Calculated properties

At the r2SCAN+rVV10 level, the reaction C3H9OSi* + H2O → C3H10OSi + OH* at a full inhibitor layer of (dimethylamino)trimethylsilane (bound by SiMe3(NMe2) + H* → SiC3H9* + C2H7N; 2.8 per nm²) on Cu2O(100) with 5.6×10¹⁴ cm⁻² bridging OH (copper native oxide model) (lateral cell area: 1.43 nm²) shows a length of the new O-Cu bond in the product of 1.85 Å. At the r2SCAN+rVV10 level, the ligand transfer Cl* + HCOOH → HCOO* + HCl, which hands HCOO to a top Cu atom (originally bonded to 4 Cl) on CuCl2(001) (1.67 nm² cell) (remark: a lower magnetic state may exist) shows a length of the newly formed O-Cu bond in the product of 1.94 Å.